First-principles data

formula  space group  functional  remark  ΔE relative to the P-4m2 ordered structure (67% unlike pairs) [meV per atom]
Li2Se2V  I222  DFT-PBE  doubtful: it includes the strain energy of another functional's geometry  -20.61